Computed values

Formula; Space group; Case; Method; Result
ordered Sn0.5Ge1.5C; #156; at 7.5 GPa; r2SCAN meta-GGA; lowest optical phonon at the zone centre (negative if imaginary) 62.18 cm⁻¹
ordered ScSb0.25As0.75; #221; -; DFT-LDA; "transverse speed of sound in a polycrystal 3.159 km/s; elastic Debye temperature 382.5 K"